Computed values

## ZrHf₂S₅Se (Cm, #8), freestanding sheet, 2 layers thick
HSE06@PBE results
calculated band gap Eg: 1.72 eV

## Cu₃Ni (Pmmm, #47), (1 1 0) face, 4.1 Å thick layer
PBE results
remark: doubtful: it includes the strain energy of another functional's geometry
surface energy σ: 1.89 J m-2

## red zinc diphosphide, (0 0 1) face, 18.4 Å thick layer
PBEsol results
ionization potential (IP): 5.00 eV

## Ti2NCl (P-3m1)
PBEsol results
lattice constant a: 3.037 Å
c lattice constant: 6.256 Å
D_calc: 4.824 g/cm³
⟨dNN⟩: 2.224 Å
min. internuclear distance: 2.074 Å